IrSe2 (Pnma) by PBE0 → calculated minimum vertical gap between the valence and conduction bands 1.84 eV